V_As–2F complex near the Al$_2$O$_3$/As-terminated GaAs(001) interface, top interface Al$_2$O$_3$/GaAs(001) with As termination, no. 1, 0.7 Å on the GaAs side / HSE06 (remark: one site in one model; the defect moves or rebonds away from this site; includes a wider rearrangement of the stack; not checked against measurements) / binding energy (positive if bound) relative to 2 separate atoms of interstitial F 8.9 Å into the GaAs (Fermi level at the VBM of GaAs) 7.80 eV